crystal & system & theory & remark & size of its energy difference between the two domains [eV] \\
\hline
La_Hf–V_O complex at the 180° (110) domain wall in orthorhombic Pca2_1 HfO₂ & with the tetragonal pattern reversed and the polar layers in register, charge +1, defect at (0, 0, 0) and (0.25, -0.25, 0.25) of the non-polar parent's cell, 3-fold O site, one defect per 73 Å² of wall & r2SCAN+rVV10 & not checked against measurements; uncorrected for its images' field, which can attract the wall & 0.001 \\
Al_Hf–V_O complex at the 180° (100) domain wall in orthorhombic Pca2_1 Hf₀.₅Zr₀.₅O₂ & tetragonal displacement pattern reversed, zero shift between polar layers, layered cation ordering alternating along the c axis, defect pair with q = +1 at (0, 0, 0) and (0.25, -0.25, 0.25) in nonpolar parent coordinates, O site of coordination number 3, areal pair density 1/(51 Å²) on the wall & PBEsol on r2SCAN+rVV10 geometries & not checked against measurements; the defect changes its form as the wall passes; uncorrected for its images' field, which can attract the wall & 0.012 \\